Compound & Symmetry & System & Functional & Remark & Result \\
\hline
MoO3 on PtO2 & - & - & r2SCAN+rVV10 with HSE06 band edges & - & conduction band offset of MoO$_3$ with respect to PtO$_2$ -1.762 eV \\
amorphous Si$_{36.36}$N$_{18.18}$O$_{45.45}$ & - & carbon replacing nitrogen, avg. over sites & HSE06 & this method failed its lab check in oxides; a learned potential made the glass; HSE06 spreads holes too much in silica; the carrier often lies away from the defect & trap level E$_t$ − E$_v$ (0/+2) 0.33 eV; trap depth E$_c$ − E$_t$ (0/+2) 5.12 eV \\
TaLi$_7$O$_6$ & R3, rhombohedral & - & r2SCAN & - & per-axis rms displacement of Li atoms from equilibrium at 298 K 0.106 Å; per-axis rms displacement of Ta atoms from equilibrium at 298 K 0.060 Å; per-axis rms displacement of O atoms from equilibrium at 298 K 0.079 Å \\
Ba$_5$Sb$_3$F & I4/mcm, tetragonal & - & HSE06 + SOC & - & intrinsic S at T = 600 K (DOS scattering model) 99 μV K⁻¹ \\
Cu2(PO4)F & C2/c & at 300 K & r2SCAN & - & cutoff frequency for 50% of the phonon heat transport 118 cm^-1 \\
Ru$_2$MnBa$_3$O$_9$ & P$\bar{3}$m1, trigonal & - & r2SCAN + SOC & - & local orbital moment on Ru for spin quantisation along the c axis -0.009 μB; orbital magnetic moment of ruthenium with spins along the a axis -0.008 μB \\
Pt$_2$Rh$_3$Nb$_3$ & Pmmm, orthorhombic & - & r2SCAN & - & principal EFG component V$_{zz}$ at the Pt site 4.78 ×10²¹ V/m²; EFG asymmetry (Pt) 0.63 \\
MnNi5 & Amm2 & - & r2SCAN + SOC & - & Mn orbital moment for magnetization along the b axis 0.019 μB; orbital magnetic moment of manganese with spins along the a axis 0.015 μB \\